Computed values

interfacial In dangling bond backed by two P and one O, with F added, in HfO$_2$ on In-terminated InP(001), bottom cation-terminated (001) InP/HfO$_2$ interface #2, site 1.0 Å into InP
functional: HISS
remark: one site in one model; one charge is only metastable; a lower structure may be missing; the passivant also bonds to other atoms; the passivant doesn't stay bonded at the defect; the defect moves or rebonds away from this site; its depth differs with its charge; the same calculation in HSE06 missed its lab check
energy of the +2/+1 transition level relative to the valence-band edge of InP: 2.51 eV

In dangling bond (backed by two P and one O) with Si in place of the In near the interface of Al2O3 on In-terminated InP(001), bottom cation-terminated (001) InP/Al$_2$O$_3$ interface #2, site 0.3 Å into InP
functional: TASK
remark: one site in one model; a metastable level in HSE06; the defect moves or rebonds away from this site; the same calculation in HSE06 missed its lab check
energy of the -1/-2 transition level relative to the valence-band edge of InP: 1.77 eV